Simulation summary

crystal; space group; system; functional; remark; work function [eV]; measured
fluorite-type Al2Cu(110) slab; -; 4.0 Å thick film; rev-vdW-DF2; -; 4.59; -
LiCoOSe; R3m; (11-20) surface, 6.3 Å film; DFT (PBEsol); -; 4.15; -
CoPd5I2; I4/mmm, tetragonal; sheet, 2L; r2SCAN meta-GGA; -; 4.84; -
Ti2CO(11-20) slab; R-3m, rhombohedral; 9.0 Å thick film; PBEsol+U; -; 3.27; -
VReSi4; -; (100) film, approximately 8 Å in thickness, {001}-oriented in the parent tetragonal frame, tin in place of the outermost silicon; r2SCAN meta-GGA; -; 4.85; -
bcc potassium(110) slab; -; 11.1 Å thick film; vdW-DF2; doubtful: the k-mesh, or the interpolation on it, may be too coarse; 1.33; work function = 2.39 eV (single crystal, (110) face)
E-phase TiNiSi(001) slab; -; 14.1 Å thick film; DFT (PBE); -; 3.87; -
MoPt2; -; (001) film, about 12 Å thick, with Pd for the outermost Pt; DFT (PBEsol); -; 5.18; -
L11 PtCu; R-3m; (11-20) surface, 5.5 Å film; r2SCAN meta-GGA; -; 5.12; -
Sc2Pt3Si2; -; (010) film, t ≈ 13 Å, outermost Sc atoms replaced with Hf; r2SCAN meta-GGA; -; 4.24; -
PtNi3(001) slab; C2/c, monoclinic; 7.3 Å thick film; DFT (PBE); -; 5.08; -
fcc titanium(001) slab; -; 4.1 Å thick film; DFT (PBEsol); -; 4.11; Ti (P63/mmc): work function = 4.16 eV (mean of literature values)
Mg6SiSn2(001) slab; Immm, orthorhombic; 21.0 Å thick film; DFT-LDA; -; 4.02; -
bcc iron(110) slab; Im-3m, cubic; 4.0 Å thick film; BLYP; -; 4.15; work function = 5.05 eV (bcc, single crystal, (110) face)
TiSnSe4; P2/m, monoclinic; sheet, 2L; DFT (PBE); -; 5.69; -
ordered ZrSi0.5Ge0.5(010) slab; P2_1/m, monoclinic; 3.9 Å thick film; DFT (PBE); -; 3.88; -
GeSi4C(010) slab; Imm2, orthorhombic; 5.5 Å thick film; r2SCAN meta-GGA; -; 4.90; -
TiW2CN2(11-20) slab; P-6m2, hexagonal; 4.3 Å thick film; r2SCAN meta-GGA; -; 4.20; -
TaMoO4; Pm; sheet, 2 layers; DFT (PBE); -; 7.25; -
ordered Si2.5Ge1.5C(100) slab; Imm2, orthorhombic; 7.0 Å thick film; DFT (PBEsol); -; 4.68; -
vanadium disulfide (VS2); P-3m1, trigonal; sheet, 4L; DFT (PBE); -; 5.51; -
ZrTi2FeNi2(010) slab; P2_1/m, monoclinic; 4.1 Å thick film; DFT (PBE); doubtful; 3.67; -
titanium aluminide (TiAl); Pmmm, orthorhombic; (110) face, 4.7 Å thick film; DFT-LDA; -; 4.25; -
Fe2CoNiB2(110) slab; Fmm2, orthorhombic; 5.3 Å thick film; DFT (PBE); -; 4.30; -